Formula  Symmetry  Functional  Rms displacement at 298 K (O, c) [Å]  Rms displacement at 298 K (O, perpendicular to c) [Å]
ScIn(AsO$_4$)$_2$  I$\bar{4}$m2  r2SCAN meta-GGA  0.076  0.095